Q: What does RPBE//rev-vdW-DF2 give for cyclo[CH(CH₃)CH₂CH₂CH₂CH₂]* → cyclo[C(CH₃)CH₂CH₂CH₂CH₂]* + H* on the Si-terminated ZrSi₂(021) surface (axes c < a < b) (remark: not checked against measurements)?
A: The reaction energy (each species adsorbed separately) is 0.01 eV.

Task: estimate the r2SCAN+rVV10//rev-vdW-DF2 result for H atom transfer from adsorbed CH₂CHNH₂ to the Al-terminated Ni₂Al₃(101̄1) surface, leaving CHCHNH₂* (remark: not checked against measurements).
Answer: reaction energy (each species adsorbed separately) 0.09 eV

Q: What does HSE06-D3(BJ)//r2SCAN+rVV10 give for the reaction O-H* + O-WCl4* → (O)2WCl3* + HCl (later ligand exchange; following O-H* + WCl5 → O-WCl4* + HCl; the grafted W is bonded to one O and one OH of the surface) on a-InGaZnO₄ with 6.9 OH/nm² (lateral cell area of 1.16 nm²) (remark: not checked against measurements; charge probably enters the slab's conduction band, so it's sensitive to the k-mesh and method; its electronic state is in doubt; may be largely strain; one patch of a glass that a learned potential made; other bonds change too; the initial surface has a lower form; the reference surface relaxed to a lower form; the starting fragment isn't quite the equation's)?
A: The reaction energy (to the separated products) is 1.21 eV.

Q: What does r2SCAN+rVV10//rev-vdW-DF2 give for the dissociation of WOCl₄* into WOCl₃* and Cl* on the Si-terminated (112) surface of tetragonal WSi₂ precovered with 14.5 Si/nm² (lateral cell area: 1.24 nm²) (remark: this method puts whole depositions too far uphill; the surface itself rearranges; the layer rearranges into a lower form than its reference; the search may have missed a lower arrangement of the layer)?
A: The reaction energy (each species adsorbed separately) is -1.23 eV.

Task: estimate the rev-vdW-DF2 result for the H-transfer step from adsorbed SiH(CH₃)₂ to the Pt(111) surface, SiH(CH₃)₂* → Si(CH₃)₂* + H* (remark: not checked against measurements).
Answer: reaction energy (each species adsorbed separately) -1.12 eV

Task: estimate the r2SCAN+rVV10//rev-vdW-DF2 result for the reaction RhO(CH2CHCHCH2)* → RhO* + CH2CHCHCH2* on Rh(100) (remark: this method puts whole depositions too far uphill).
Answer: reaction energy (each species adsorbed separately) -0.03 eV

Task: estimate the r2SCAN+rVV10 result for the reaction B-N + CH3OH → B-OCH3 + H-N of one molecule with one B-N bond in a-SiBCN containing 8 at.% H (Si₂₈B₂₄N₅₄C₈H₁₀ cell) (typical-bond average, N = 3) (remark: this method missed its lab check on reaction energies; the glass is a bond-switching model; this glass's gap and easiest reactions may be those of defects; many such bonds gave no path; at some sites the attacked bond doesn't fully break).
Answer: reaction energy (from the free gas and the empty glass, negative if favourable) -0.08 eV

Task: estimate the RPBE//r2SCAN+rVV10 result for the etch step (*Ge)(*Si)(*SiF)GeF + F(g) → (*Si)(*SiF)GeF2 + *Ge• (F• breaking the Ge-Ge back bond) on Si₀.₅Ge₀.₅(100)-(2×1) slab with every dimer atom bonded to a single F (at a site where one Ge atom starts bonded to F at 1.74, Si at 2.40, Si at 2.47, Ge at 2.44 Å, 1.22 nm² cell) (remark: not checked against measurements; its electronic state is in doubt; one random arrangement of the alloy).
Answer: reaction energy (from the separated reactants to the product) -2.78 eV

Q: What does PBE0-D3(BJ) on r2SCAN+rVV10 geometries give for the reaction Si-O + HCl → Si-Cl + H-O of one molecule with one Si-O bond in borophosphosilicate glass with three B and two P to 14 Si (modelled as Si28B6P4O75) (at one 1.6 Å bond picked for a low product, with the attacked Si bonded to 4 O, and the leaving O to 1 B and 1 Si at an angle of 140° to the bond) (remark: the same calculation in r2SCAN+rVV10 missed its lab check on reaction energies; the glass is a bond-switching model)?
A: The reaction energy (from the free gas and the empty glass, negative if favourable) is -0.27 eV.

Q: What does r2SCAN+rVV10 give for the reaction Br* + H* → HBr(g) (recombinative desorption) at the two atoms of one dimer (Ge-Br and Ge-H) on otherwise Cl-terminated Ge(001)-(2×1) (lateral cell area of 2.56 nm²) (remark: not checked against measurements)?
A: The reaction energy (to the separated products) is 2.16 eV, the reaction energy (to the adsorbed products, before desorption) is 1.54 eV and the desorption energy of the gaseous product is 0.61 eV.

Q: What does optB88-vdW//rev-vdW-DF2 give for dissociation of adsorbed SiH₃Cl into SiH₂Cl* and H* on Si-terminated TaSi₂(101̄2) bearing 3.9 N(CH₃)₂ per nm² (lateral cell area: 1.53 nm²) (remark: not checked against measurements; a pose with a barely broken bond is lower; an adsorbed state may be short-lived; the surface itself rearranges; the layer rearranges into a higher form than its reference, and a lower one may exist)?
A: The reaction energy (each species adsorbed separately) is -0.31 eV.

Task: estimate the optB88-vdW//rev-vdW-DF2 result for SiIOH(ads) → SiOH(ads) + I(ads) on tetragonal MoSi₂(110) (Mo/Si termination) (remark: not checked against measurements).
Answer: reaction energy (each species adsorbed separately) -0.20 eV

Task: estimate the rev-vdW-DF2 result for the reaction SiF3CH3* → SiF2CH3* + F* on Si/Ti-terminated C54-TiSi2(131) (axes a < b < c) (remark: not checked against measurements).
Answer: reaction energy (each species adsorbed separately) -1.04 eV

Task: estimate the r2SCAN+rVV10//rev-vdW-DF2 result for the carbon-depositing step CH₃C(C)(O)O* → CH₃C(O)O* + C* on the (100) face of iridium (remark: not checked against measurements).
Answer: reaction energy (each species adsorbed separately) -1.58 eV

Q: What does optB88-vdW//rev-vdW-DF2 give for the loss of the acac ligand from Al(acac)(CH₃)* yielding Al(CH₃)* + acac* on the Al/Ru termination of RuAl(110) (acac: acetylacetonate) (remark: this method puts whole depositions too far uphill)?
A: The reaction energy (each species adsorbed separately) is 0.57 eV.

Task: estimate the rev-vdW-DF2 on r2SCAN+rVV10 geometries result for the reaction Ta-N + CH3OH → Ta-OCH3 + H-N of one molecule with one Ta-N bond in Ta₃N₅ (amorphous) (typical-bond average, N = 3) (remark: the same calculation in r2SCAN+rVV10 missed its lab check on reaction energies; a learned potential made the glass; the search is unsure in glasses with a metal; many such bonds gave no path; at some sites the attacked bond doesn't fully break).
Answer: reaction energy (from the free gas and the empty glass, negative if favourable) 2.45 eV

Task: estimate the optB88-vdW//rev-vdW-DF2 result for the reaction SiHCl3* → SiHCl2* + Cl* on Si-terminated Mo3Si(110) precovered with 5.9 I per nm² (1.35 nm² cell) (remark: not checked against measurements; an adsorbed state may be short-lived).
Answer: reaction energy (each species adsorbed separately) 1.74 eV

Q: What does HSE06-D3(BJ)//r2SCAN+rVV10 give for the etch step F2(g) → F (on 1 O and 2 Ti) + F (on 1 Ti), with the surface's Ti-O parted (F2 breaking its F-F bond) on bare anatase TiO₂(001) (A = 1.28 nm² per surface cell) (remark: not checked against measurements; the surface is metastable, as it has a lower form)?
A: The reaction energy (from the separated reactants to the product) is -3.47 eV.

Q: What does RPBE//r2SCAN+rVV10 give for the etch step *RuO2 + *Cl → RuO2Cl(g) (the Ru is an adatom, and takes Cl from the terrace) on Ru(101̄0) bearing 6.5 terrace Cl per nm² (A = 0.92 nm² per surface cell) (remark: not checked against measurements; its electronic state is in doubt; r2SCAN+rVV10's magnetism here may be an artefact; the open-shell product is less sure)?
A: The reaction energy (to the separated products) is 2.81 eV and the desorption energy of the gaseous product is 3.00 eV.

Task: estimate the ωB97M-V//r2SCAN+rVV10 result for the reaction SiH2(g) → SiH2* (addition to dangling bonds; the Si atom bridges the two sites) at the two atoms of one dimer (bare C and bare C) on otherwise H-covered diamond(001)-2×1 (1.01 nm² cell) (remark: not checked against measurements; a structure isn't fully relaxed).
Answer: reaction energy (from the separated reactants to the product) -4.04 eV

Q: What does optB88-vdW//rev-vdW-DF2 give for the surface reaction cyclo[CH(SiH)CHCHCHCH]* → (C5H5)* + SiH* over the Co/Si-terminated (110) plane of CoSi₂ (remark: not checked against measurements)?
A: The reaction energy (each species adsorbed separately) is -0.36 eV.

Task: estimate the PBE0-D3(BJ) on r2SCAN+rVV10 geometries result for the reaction Si-N + CH3OH → Si-OCH3 + H-N of one molecule with one Si-N bond in Si₂N₂O (amorphous) (for one 1.74 Å bond chosen to give a low-energy product, with 1 O plus 3 N around the Si under attack and 3 Si around the leaving N, at 115° and 121° to the bond) (remark: the same calculation in r2SCAN+rVV10 missed its lab check on reaction energies; a learned potential made the glass; the attacked bond doesn't fully break).
Answer: reaction energy (from the free gas and the empty glass, negative if favourable) -0.93 eV

Q: What does rev-vdW-DF2 on r2SCAN+rVV10 geometries give for the reaction Sn-O + HF → Sn-F + H-O of one molecule with one Sn-O bond in ZnSnO₃ (amorphous) (lowest among the bonds of this kind examined) (remark: the same calculation in r2SCAN+rVV10 missed its lab check on reaction energies; a learned potential made the glass; the search is unsure in glasses with a metal; the attacked bond doesn't fully break)?
A: The reaction energy (from the free gas and the empty glass, negative if favourable) is -0.70 eV.

Task: estimate the HSE06-D3(BJ)//r2SCAN+rVV10 result for the etch step (*N)2(*NH)SiCl + HF(g) + H2O(g) → (*N)2SiClF + *NH2 + H2O(g) (HF breaking the Si-N back bond (to *NH), with H2O as the proton's relay) on β-Si3N4(0001) with 6.0 Cl and 6.0 NH per nm² (1.50 nm² cell) (remark: not checked against measurements; the path runs on past a lower adduct).
Answer: reaction energy (from the separated reactants to the separated products) 1.44 eV, reaction energy (from the separated reactants to the adsorbed products, before desorption) 1.22 eV and desorption energy of the gaseous product 0.21 eV